Simulation summary

Within harmonic transition-state theory on RPBE//rev-vdW-DF2, the reaction Mo(PhEt)2* → Mo(PhEt)* + PhEt* on Mo(110) precovered with 4.6 O per nm² (1.75 nm² cell, PhEt: ethylbenzene) (remark: the path may rise further; only an estimate, as no saddle converged; may be too fast, as any rise to the separated fragments isn't counted; the reactant is unbound in this method, so this means little) is found to have a log10 of the forward rate coefficient in s⁻¹ at 200 °C of 3.8, a log10 of the forward rate coefficient in s⁻¹ at 300 °C of 5.3 and a log10 of the forward rate coefficient in s⁻¹ at 400 °C of 6.3.
Within ωB97M-V/SMD//B3LYP-D4, aqueous-phase scission of the silicon–oxygen bond in SiF3-OSi(OH)3 (a molecular model for SiO2) by the F⁻ ion (4 further explicit waters, etchant at 1 mol/L, associative path) (remark: this method missed its lab check; in ωB97M-V/SMD it lies below a neighboring minimum, so is no barrier from that side) is found to have a ΔG‡ of TS3 (step with 2 H transfers) with respect to the separated reactants at 25 °C of -8.9 kJ mol⁻¹ and a ΔG‡ of TS4 (H transfer) measured from the separated reactants at 25 °C of -16.3 kJ mol⁻¹.
Within ωB97M-V/SMD//B3LYP-D4 with no outer waters, [Ag(C3H2O4)2]³⁻ dissolved in water (linear, singlet, ligand bound by 2 carboxyl O; ligand, in any protonation state: malonate) is found to have an intrinsic atomic orbital (IAO) charge of the Ag atom of 0.66 e and a mean intrinsic atomic orbital charge per malonate ligand of -1.83 e.
Ir(PF3)4 adsorbed on Ir(111) precovered with 5.0 P per nm² (1.61 nm² cell) was studied in rev-vdW-DF2 (remark: this method missed its lab check on clean surfaces), where its ΔEf [Ir(s), HF(g), PH3(g), H2(g) reference] equals -8.18 eV.
Within harmonic transition-state theory on RPBE//rev-vdW-DF2, the SiH2F2* → SiH2F* + F* step on ZrSi2(021) with Si termination and axes c < a < b (remark: DFT didn't follow the whole path; the reactant is unbound in this method, so this means little) is found to have a log10 of the forward rate coefficient in s⁻¹ at 200 °C of 5.5, a log10 of the forward rate coefficient in s⁻¹ at 300 °C of 6.6 and a log10 of the forward rate coefficient in s⁻¹ at 400 °C of 7.4.
Within PBE0-D3(BJ)/SMD//B3LYP-D4 with no outer waters, the aqueous equilibrium [VO(C6H5O2)(OH)(H2O)2]⁺ + C6H6O2 ⇌ [VO(C6H5O2)2(H2O)2]⁺ + H2O (ligand, in any protonation state: catecholate) (remark: not checked against measurements, and ωB97M-V/SMD's mean absolute error on binding constants is 9.3 log units) is found to have a base-10 logarithm of the equilibrium constant at 25 °C of 0.8.
the transformation of C6H6* into CHCHCHCHCHCH* on platinum (111) was studied in harmonic transition-state theory on r2SCAN+rVV10//rev-vdW-DF2 (remark: the same calculation in rev-vdW-DF2 missed its lab check on barriers), where its log10 of the forward rate coefficient in s⁻¹ at 200 °C equals -6.9, its log10 of the forward rate coefficient in s⁻¹ at 300 °C equals -3.3, its log10 of the forward rate coefficient in s⁻¹ at 400 °C equals -0.8, its log10(k_−1/s⁻¹), reverse step, T = 300 °C equals 4.1 and its log10 of the reaction probability per incident gas molecule at 300 °C equals 0.0.
La migration by the vacancy mechanism in ZrB2 in P6/mmm (on Zr's site, paired with a vacancy of Zr, rich limits set by the pure elements or spontaneous vacancies, ignoring other compounds) was studied in PBEsol on r2SCAN geometries (remark: the same calculation in r2SCAN missed its lab check; may not be converged with the cell's size; diffusion in real samples may be far faster), where its Zr-rich activation energy for diffusion via equilibrium vacancies equals 11.64 eV and its B-rich activation energy for diffusion via equilibrium vacancies equals 8.40 eV.
The v_Al-C_i associate in Al3V (vanadium trialuminide) in I4/mmm, No. 139 (vacancy on the 2b Al site, D022 structure) was studied in r2SCAN + defect scattering theory (remark: not checked against measurements; only the initial slope, as a whole at.% may add far less), where its isotropic average of the dilute-limit defect resistivity per at.% equals 91.7 μΩ cm per at.%, its dilute-limit defect resistivity per at.% for current along a equals 98.6 μΩ cm per at.% and its c-axis residual resistivity per atomic percent in the dilute limit equals 78.0 μΩ cm per at.%.
Within harmonic transition-state theory on r2SCAN+rVV10//rev-vdW-DF2, the reaction Ni(EtCp)2* + O* → Ni(EtCp)* + cyclo[C(CH2CH3)(O)CHCHCHCH]* on Ni(111) (remark: the same calculation in rev-vdW-DF2 missed its lab check on barriers; the path may rise further; only an estimate, as no saddle converged) is found to have a log10 of the site-normalized forward rate constant in s⁻¹ at unit coverages, 200 °C of 8.6, a log10 of the site-normalized forward rate constant in s⁻¹ at unit coverages, 300 °C of 9.2, a log10 of the site-normalized forward rate constant in s⁻¹ at unit coverages, 400 °C of 9.6 and a log10(k_rev/s⁻¹) at 300 °C, per site at unit coverages of 3.5.
Within HSE06 at r2SCAN's lattice, the Si_Y-Ge_Y associate in C-type yttrium oxide (charge +2, C1 symmetry, local vibrational mode: the 2nd highest of 4 found about its light atoms) (remark: its lab check passed, but had no case like this) is found to have a harm. freq. of 783 cm⁻¹.
Within HISS, the point defect Cu_Ga in CuAu-I ordered InGaAs2 (net spin 1 μB at charge -1 and 0 μB at charge -2) (remark: from an extrapolated curve; such barriers missed their lab check, and real ones can be far lower) is found to have a classical hole trapping barrier from configuration-coordinate potential energy curves, defect charge -2 before capture of 0.46 eV.
Within r2SCAN ΔSCF on r2SCAN+rVV10 geometries, a C atom (bonded to 3 H and C) of intact adsorbed EtOH on fluorinated wurtzite ZnO(10-10), with 11.9 F per nm² (coverage 0.75 per nm²) (remark: its lab check passed, but had no case like this; the surface is metastable, as it has a lower form) is found to have an EB(C 1s) (adsorbate-free surface E_vac = 0, calibrated to one experimental line) of 290.83 eV.
Within r2SCAN+rVV10, the etch step (*Si)(*SiH)2SiF + HF(g) + H2O(g) → (*Si)(*SiH)SiF2 + *SiH2 + H2O(g) (HF breaking the Si-Si chain bond, with H2O as the proton's relay) on Si(110) surface with each topmost Si atom bonded to one H atom (1.25 nm² cell) is found to have a transition-state shift in the cell's outward dipole moment, referenced to the surface before the step of 0.15 e Å, a Hirshfeld charge on the reacting F atom at the transition state of -0.21 e, a Hirshfeld charge on the reacting O atom at the transition state of -0.15 e and a dipole moment change Δμz per cell (z pointing out of the surface, after minus before the step, any volatile product removed) of -0.04 e Å.
Within r2SCAN+rVV10 with HSE06 band edges, the point defect Se_Sb in indium antimonide-I (in the growth that favours it most, with chemical potentials relative to the elements of -1.31 eV for Se and -0.41 eV for Sb) (remark: an unsure finite-size correction; not checked against measurements) is found to have a formation energy (charge +1, Fermi level at VBM) of -0.02 eV and a defect formation energy at mid-gap of 0.16 eV.
Within r2SCAN, a Zn atom (bonded to 4 O at 1.93 to 2.06 Å) in amorphous indium-zinc oxide (1:5 In:Zn) (defect-free, quenched sample 5) (remark: such values missed their lab check; a learned potential made the glass) is found to have a ⁶⁷Zn quadrupolar coupling constant C_Q of -18.7 MHz and an asymmetry parameter of the nuclear quadrupole interaction of 0.19.
Within harmonic transition-state theory on rev-vdW-DF2, CHCN* → CHC* + N* on θ-CuAl2(101) (Al/Cu-terminated) (remark: this method missed its lab check on barriers; the surface itself rearranges) is found to have a log10 of the forward rate coefficient in s⁻¹ at 200 °C of 0.8, a log10 of the forward rate coefficient in s⁻¹ at 300 °C of 2.9, a log10 of the forward rate coefficient in s⁻¹ at 400 °C of 4.4 and a log10(k_rev/s⁻¹) at 300 °C, per site at unit coverages of 2.6.
the N2H4* → 2 NH2* reaction on the (10-15) facet of Ru carrying 1.8 EtCp ligands per nm² (1.69 nm² cell) was studied in rev-vdW-DF2 (remark: this method missed its lab check on clean surfaces' barriers; any barrier to entering the layer is left out), where its apparent activation barrier, referenced to the gas-phase reactant equals -1.27 eV.
An O atom (bonded to 2 In and 1 Zn; 3.51 Å from the defect) at interstitial H (charge +1; as a hydroxyl; nearest metals Zn at 2.5 Å, Ga at 2.5 Å, Zn at 2.5 Å, In at 2.7 Å and In at 2.7 Å) in amorphous 2:1:2 indium-gallium-zinc oxide was studied in LAK on r2SCAN geometries (remark: such values missed their lab check; a learned potential made the glass; includes a lasting rearrangement of the glass), where its ¹⁷O C_Q equals 3.41 MHz.
Within LAK ΔSCF on r2SCAN geometries, a Ga atom (with a share of the trapped electrons; neighbours O at 1.85, 1.93 and 1.96 Å; nearest metal Ga at 2.58 Å; 1.58 Å from the defect) at an O vacancy holding one H (charge -1; as H on metal; the missing O was bonded to 2 Ga and 1 Zn; nearest metals Ga at 1.4 Å, Ga at 1.6 Å, Zn at 1.7 Å, Zn at 3.2 Å and Zn at 3.3 Å) in amorphous gallium-zinc oxide (1:5 Ga:Zn) (remark: not checked against measurements; a learned potential made the glass; it may ionize in a larger cell; metals trap two of the electrons, and in HSE06 such forms are almost never as stable as charge +1; without the cell's charged background, about 0.2 eV higher per unit of positive charge) is found to have a Ga 2p XPS binding energy shift vs. the mean over Ga atoms in the defect-free film of -0.60 eV.
Within HSE06, the H_i-La_Hf associate in HfSiO4 (hafnium silicate) in I4_1/amd, No. 141 (charge +2, spin 1, about C1 symmetry, nucleus: O with 1 Si at 1.66 Å and 2 Hf at 2.19 to 2.29 Å, 2.25 Å from the atom with the most spin) (remark: the defect's images may have set the spin's place) is found to have a Np↑ − Np↓ in the atom's PAW sphere of 0.297 electrons.
A freestanding 0.77-nm-thick (0001)-oriented thin film of Al3Ir intermetallic in P6_3/mmc, No. 194 (6 atomic layers, both faces Al-terminated and cut 1.32 Å above the next Al/Ir layer, 300 K, current along [11-20]) was studied in PBEsol on rescaled r2SCAN geometries (remark: not checked against measurements), where its G_ball/W (ΔEF = -0.2 eV) equals 5.02 G₀/nm, its G_ball/W (ΔEF = -0.1 eV) equals 5.79 G₀/nm, its G_ball/W (ΔEF = +0.1 eV) equals 5.09 G₀/nm and its G_ball/W (ΔEF = +0.2 eV) equals 4.84 G₀/nm.
Within HSE06 on r2SCAN geometries, an In atom (bonded to 5 O; to 6 O without the defect; 2.77 Å from the defect) at an O vacancy holding two H (charge 0; as two H on metals; the missing O was bonded to 2 In, 1 Ga and 1 Zn; nearest metals Zn at 1.7 Å, Ga at 2.0 Å, In at 2.8 Å, In at 2.8 Å and In at 3.2 Å) in amorphous 3:2:1 indium-gallium-zinc oxide (remark: such values missed their lab check, which had only other elements; a learned potential made the glass; includes a lasting rearrangement of the glass; the sign means little, as η is near 1) is found to have an indium-115 quadrupolar coupling C_Q of 212 MHz.
TaBr5(a) → TaBr4(a) + Br(a) on Si-terminated TaSi2(10-12) predosed to a coverage of 6.5 I atoms/nm² (1.53 nm² cell) was studied in RPBE//rev-vdW-DF2 (remark: the surface itself rearranges; the layer rearranges into a higher form than its reference, and a lower one may exist; the search may have missed a lower arrangement of the layer; only an estimate, as no saddle converged), where its apparent activation barrier, referenced to the gas-phase reactant equals 2.20 eV.